We ran rev-vdW-DF2 on r2SCAN+rVV10 geometries on one HF molecule on free-standing graphene with a four-atom hole (one C and its three neighbours) (remark: r2SCAN+rVV10 missed its lab check on the few such cases measured; partly strain, at r2SCAN+rVV10's lattice constant) and found that its energy relative to the free gas (at the transition state for passing through) is 2.15 eV.